Q: What does DFT-PBEsol give for a neutral missing vanadium atom in monoclinic magnesium metavanadate in C2/m (supercell of 27 atoms)?
A: The net spin magnetic moment per cell is 1 μ_B and the largest local magnetic moment (spin contribution) is 0.976 μ_B.

Task: estimate the PBE+D3(BJ) result for substitutional chlorine on the sulfur site in rhombohedral Ga4TeSe2S in R3m (site fraction 1/4) (remark: doubtful: the moment doesn't fit the electron count, so bands are partly filled on this k-mesh).
Answer: net spin magnetic moment per cell 0.704 μ_B and largest local magnetic moment (spin contribution) 0.039 μ_B

Q: What does DFT-PBE give for a neutral missing aluminum atom in trigonal AlGa2ScN4 in P3m1 (supercell of 32 atoms) (remark: doubtful: the moment doesn't fit the electron count, so bands are partly filled on this k-mesh)?
A: The net spin magnetic moment per cell is 2.512 μ_B and the largest local magnetic moment (spin contribution) is 0.437 μ_B.

Task: estimate the DFT-PBE result for a neutral missing arsenic atom (site 2 of 7) in monoclinic Al2Ga5As7 in Cm (supercell of 42 atoms) (remark: doubtful).
Answer: net spin magnetic moment per cell 0.325 μ_B and largest local magnetic moment (spin contribution) 0.030 μ_B

Q: What does revPBE give for a neutral Bi interstitial in LaSc2BiO6 in R3 (30-atom cell)?
A: The net spin magnetic moment per cell is 1 μ_B and the largest local magnetic moment (spin contribution) is 0.459 μ_B.

Q: What does RPBE give for substitutional silicon on the aluminum site in trigonal AlGa3As4 in P3m1 (site fraction 1/4) (remark: doubtful)?
A: The net spin magnetic moment per cell is 0.221 μ_B and the largest local magnetic moment (spin contribution) is 0.048 μ_B.

Q: What does r2SCAN+D3(BJ) give for a neutral missing cadmium atom (next to 2 Cl and 4 I) in rhombohedral Cd2I3Cl in R-3m (supercell of 24 atoms)?
A: The net spin magnetic moment per cell is 1.998 μ_B and the largest local magnetic moment (spin contribution) is 0.307 μ_B.

Task: estimate the HSE03 result for a neutral missing indium atom (site 1 of 2) in triclinic Ga3In2Sb5 in P1 (supercell of 30 atoms) (remark: doubtful).
Answer: net spin magnetic moment per cell 0.102 μ_B and largest local magnetic moment (spin contribution) 0.015 μ_B

Q: What does DFT-HSE06 give for a neutral missing indium atom (site 2 of 2) in triclinic Ga5In2As7 in P1 (supercell of 28 atoms) (remark: doubtful)?
A: The net spin magnetic moment per cell is 0.000 μ_B and the largest local magnetic moment (spin contribution) is 0.000 μ_B.

Q: What does DFT-r2SCAN give for neutral magnesium on the iodine site in CdI2-type magnesium diiodide (supercell of 27 atoms) (remark: doubtful)?
A: The net spin magnetic moment per cell is 0.999 μ_B.

Task: estimate the DFT-PBE result for substitutional cadmium on the indium site in trigonal Al2InP2As in P3m1 (Cd doping level: 25%) (remark: doubtful: the moment doesn't fit the electron count, so bands are partly filled on this k-mesh).
Answer: net spin magnetic moment per cell 0.554 μ_B and largest local magnetic moment (spin contribution) 0.077 μ_B

Q: What does LAK give for the neutral copper interstitial in monoclinic NbTaLu2O8 in P2 (supercell of 24 atoms)?
A: The net spin magnetic moment per cell is 1 μ_B and the largest local magnetic moment (spin contribution) is 0.725 μ_B.

Task: estimate the PBE+D3 result for a neutral missing germanium atom in rhombohedral Ge3Si3N8 in R3 (supercell of 28 atoms).
Answer: net spin magnetic moment per cell 4 μ_B and largest local magnetic moment (spin contribution) 0.727 μ_B

Task: estimate the PW91 result for N substituting for O (site 4 of 4) in SnSi3O8 in P2/m (12.5% N).
Answer: net spin magnetic moment per cell 1 μ_B and largest local magnetic moment (spin contribution) 0.300 μ_B

Q: What does DFT (LDA) give for a neutral missing zinc atom in rhombohedral zinc silicon nitride in R3m (supercell of 28 atoms) (remark: doubtful: the moment doesn't fit the electron count, so bands are partly filled on this k-mesh)?
A: The net spin magnetic moment per cell is 0.977 μ_B and the largest local magnetic moment (spin contribution) is 0.243 μ_B.

Q: What does PW91 give for Si6CN7 in P3 (far pair) (remark: doubtful: the moment doesn't fit the electron count, so bands are partly filled on this k-mesh)?
A: The net spin magnetic moment per cell is 1.5 μ_B and the largest local magnetic moment (spin contribution) is 0.585 μ_B.

Task: estimate the PW91 result for substitutional tungsten on the indium site (site 1 of 3) in rhombohedral AlIn3O6 in R3 (site fraction 1/12) (remark: doubtful: the moment doesn't fit the electron count, so bands are partly filled on this k-mesh).
Answer: net spin magnetic moment per cell 2.482 μ_B and largest local magnetic moment (spin contribution) 1.684 μ_B

Task: estimate the vdW-DF-cx result for P substituting for Te (site 2 of 3) in Ga4Te3Se in P3m1 (1 in 12) (remark: doubtful).
Answer: net spin magnetic moment per cell 0.490 μ_B and largest local magnetic moment (spin contribution) 0.059 μ_B

Task: estimate the DFT-PBE result for the neutral hydrogen interstitial in monoclinic Li5SbO5 in C2/m (supercell of 44 atoms) (remark: doubtful: the moment doesn't fit the electron count, so bands are partly filled on this k-mesh).
Answer: net spin magnetic moment per cell 0.556 μ_B and largest local magnetic moment (spin contribution) 0.065 μ_B

Task: estimate the DFT-PBEsol result for a neutral missing iron atom in cubic Fe4LaSb12 in Im-3 (supercell of 34 atoms) (remark: doubtful).
Answer: net spin magnetic moment per cell 0.001 μ_B and largest local magnetic moment (spin contribution) 0.002 μ_B

Task: estimate the DFT-r2SCAN result for a neutral missing aluminum atom (site 2 of 3) in monoclinic Al3Ga2InN6 in Cm (supercell of 36 atoms).
Answer: net spin magnetic moment per cell 3.001 μ_B and largest local magnetic moment (spin contribution) 0.504 μ_B

Q: What does DFT-PBE give for a neutral Zr-on-Na antisite (site 2 of 2) in Na3ZrF8 in Cmcm (24-atom cell)?
A: The net spin magnetic moment per cell is 1 μ_B and the largest local magnetic moment (spin contribution) is 0.592 μ_B.

Task: estimate the DFT-PBEsol result for Cu substituting for Zn (next to 4 Se) in CdZn3S2Se2 in Cm (under +2.4% of biaxial strain in the (11-20) plane (on the ordered crystal's own axes), 1 in 12) (remark: doubtful).
Answer: net spin magnetic moment per cell 0.098 μ_B and largest local magnetic moment (spin contribution) 0.031 μ_B

Task: estimate the revPBE result for the neutral hydrogen interstitial in rhombohedral AsFe2SbO6 in R3m (supercell of 30 atoms) (remark: doubtful).
Answer: net spin magnetic moment per cell 0.146 μ_B and largest local magnetic moment (spin contribution) 3.711 μ_B

Q: What does DFT (LDA) give for substitutional indium on the tin site (site 2 of 2) in trigonal Sn2Zr2S7Se in P3m1 (site fraction 1/6) (remark: doubtful: the moment doesn't fit the electron count, so bands are partly filled on this k-mesh)?
A: The net spin magnetic moment per cell is 0.844 μ_B and the largest local magnetic moment (spin contribution) is 0.124 μ_B.

Task: estimate the DFT-PBEsol result for As substituting for S (site 5 of 7) in W2Mo2S7Te in P3m1 (1 in 21) (remark: doubtful).
Answer: net spin magnetic moment per cell 0.239 μ_B and largest local magnetic moment (spin contribution) 0.053 μ_B

Task: estimate the DFT (LDA) result for substitutional silicon on the nitrogen site (next to 4 Sc and 2 Y) in orthorhombic Sc3Y2N5 in Immm (site fraction 1/15) (remark: doubtful).
Answer: net spin magnetic moment per cell 0.491 μ_B and largest local magnetic moment (spin contribution) 0.083 μ_B

Task: estimate the MS2 result for a neutral missing tin atom (6-fold site) in orthorhombic Sn3GeSi2N8 in Imm2 (supercell of 28 atoms) (remark: doubtful).
Answer: net spin magnetic moment per cell 3.997 μ_B and largest local magnetic moment (spin contribution) 0.453 μ_B

Task: estimate the DFT-PBEsol result for a neutral missing sulfur atom in anhydrite (anhydrous calcium sulfate) (supercell of 36 atoms).
Answer: net spin magnetic moment per cell 6.001 μ_B and largest local magnetic moment (spin contribution) 1.238 μ_B

Task: estimate the DFT-PBEsol result for substitutional vanadium on the zirconium site (site 1 of 2) in monoclinic Ti2Zr2NbHfN6 in Pm (site fraction 1/4) (remark: doubtful).
Answer: net spin magnetic moment per cell 0.796 μ_B and largest local magnetic moment (spin contribution) 0.709 μ_B

Q: What does DFT-PBEsol give for substitutional sulfur on the nitrogen site in wurtzite boron nitride (site fraction 1/18) (remark: doubtful)?
A: The net spin magnetic moment per cell is 0.000 μ_B and the largest local magnetic moment (spin contribution) is 0.000 μ_B.

Task: estimate the PBE+D3(BJ) result for substitutional bromine on the sulfur site (site 5 of 7) in trigonal Mo4S7Se in P3m1 (Br doping level: 3.57%) (remark: doubtful).
Answer: net spin magnetic moment per cell 0.191 μ_B and largest local magnetic moment (spin contribution) 0.048 μ_B